Simulation summary

formula & space group & system & functional & remark & result \\
\hline
antifluorite Na2S & Fm-3m & +1.6% biaxial strain in the (001) plane & DFT-LDA & - & energy difference ΔE with respect to the unstrained lattice 2.277 meV per atom; average in-plane stress (σ$_{xx}$ + σ$_{yy}$)/2 (tensile > 0) 1.034 GPa \\
GeTiO4 & P-3m1 & +1.5% uniaxial strain along [11-20] & GGA-PBEsol & - & energy difference ΔE with respect to the unstrained lattice 1.011 meV per atom; uniaxial stress (tension positive) 0.994 GPa \\
tin platinum sulfide SnPtS$_4$ & C2/m, no. 12 & +1.5% axial strain in the [001] direction & PET-OMat-S+D3(BJ) (machine-learned potential) & - & energy difference ΔE with respect to the unstrained lattice 1.869 meV per atom; uniaxial stress (tension positive) 1.929 GPa \\
Be4Se3S & P-43m & -3% biaxial strain in the (111) plane, other dimensions held & DFT-LDA & - & energy difference ΔE with respect to the unstrained lattice 22.35 meV per atom; average in-plane stress (σ$_{xx}$ + σ$_{yy}$)/2 (tensile > 0) -8.144 GPa \\
beta-tin selenide & Cmcm, no. 63 & -3% uniaxial deformation along [100], cell otherwise fixed & rev-vdW-DF2 & - & energy difference ΔE with respect to the unstrained lattice 6.719 meV per atom; uniaxial stress (tension positive) -2.698 GPa \\
thallium tetrafluoroaluminate (TlAlF$_4$) & I4/mcm, no. 140 & ε$_{biax}$ = -0.75% in the (110) plane & PET-OMat-S (machine-learned potential) & - & energy difference ΔE with respect to the unstrained lattice 0.610 meV per atom; average in-plane stress (σ$_{xx}$ + σ$_{yy}$)/2 (tensile > 0) -0.914 GPa \\
lithium niobium bismuth oxide Li$_2$NbBiO$_6$ & R3, no. 146 & ε$_{biax}$ = +1.5% in the (0001) plane & MACE-MPA-0 (machine-learned potential) & - & energy difference ΔE with respect to the unstrained lattice 3.772 meV per atom; average in-plane stress (σ$_{xx}$ + σ$_{yy}$)/2 (tensile > 0) 3.162 GPa \\
iridium oxide (IrO$_2$) & - & sheet, in-plane strain: +2%, biaxial & GGA-PBEsol & doubtful & energy difference ΔE with respect to the unstrained lattice 14.01 meV per atom \\
magnesium bismuth titanium oxide MgBi$_2$TiO$_6$ & R3, no. 146 & ε$_{biax}$ = -1.6% in the (0001) plane & PET-OMat-S (machine-learned potential) & - & energy difference ΔE with respect to the unstrained lattice 6.085 meV per atom; average in-plane stress (σ$_{xx}$ + σ$_{yy}$)/2 (tensile > 0) -4.759 GPa \\
hafnium zirconium tin sulfide HfZrSn$_2$S$_8$ & P3m1, no. 156 & ε$_{biax}$ = +1.6% in the (0001) plane & PET-OMAD-S+D3(BJ) (machine-learned potential) & - & energy difference ΔE with respect to the unstrained lattice 5.035 meV per atom; average in-plane stress (σ$_{xx}$ + σ$_{yy}$)/2 (tensile > 0) 2.389 GPa \\
tin silicide Sn$_5$Si$_7$ & P3m1, no. 156 & ε$_{biax}$ = +0.8% in the (10-10) plane & GFN1-xTB (tight binding) & - & energy difference ΔE with respect to the unstrained lattice 1.058 meV per atom; average in-plane stress (σ$_{xx}$ + σ$_{yy}$)/2 (tensile > 0) 0.767 GPa \\
NbRhCoAg intermetallic & Pmmm, no. 47 & +3% (001) biaxial strain, out-of-plane dimension fixed & PET-MAD-S 1.6 (machine-learned potential) & - & energy difference ΔE with respect to the unstrained lattice 34.40 meV per atom; average in-plane stress (σ$_{xx}$ + σ$_{yy}$)/2 (tensile > 0) 12.01 GPa \\